Calculated properties

Formula; Case; Theory; Remark; ΔE_B(O 1s, initial state) with respect to the pristine-film O average [eV]; Initial-state oxygen 1s core-electron binding energy minus that of the same atom without the defect [eV]
non-crystalline InGaZnO4; "O atom (neighbours In at 2.09 Å (which has 5 O), In at 2.10 Å (5 O), In at 2.14 Å (5 O); 2.63 Å from the defect) at an O vacancy (charge +2; the missing O was bonded to 2 In and 2 Zn; nearest metals Zn at 2.2 Å, In at 2.4 Å, In at 2.4 Å, Ga at 3.0 Å and Zn at 3.5 Å)"; r²SCAN; "not checked against measurements; a learned potential made the glass; includes a lasting rearrangement of the glass; without the cell's charged background, about 0.2 eV higher per unit of positive charge; with the core hole its sign may differ"; 0.34; 0.58